Simulation summary

* monoclinic EuBO3 (europium(III) borate) (P2_1/c): r²SCAN calculated band-gap energy 0.43 eV
* trigonal Hg6SiAs2S2F6 (P3m1): r2SCAN+rVV10 E_exf per unit area 22.2 meV/Å^2